DFT results

Q: What does HSE06 give for F_C in cubic CuBC₄N₄ (copper(I) tetracyanoborate) [No. 215] (1 in every 16 substituted) (remark: doubtful: this method may have relaxed the cell to another structure than the given one)?
A: The theoretical widest gap near the Fermi level is 1.747 eV, the theoretical gap between filled and empty levels is 1.747 eV and the largest spin moment on one atom is 0.836 μB.

Q: What does r²SCAN+D3(BJ) give for a two-dimensional (2D) nanosheet of monoclinic Hf₂VS₃Se₃ [No. 8] (1-layer)?
A: The work function is 6.03 eV.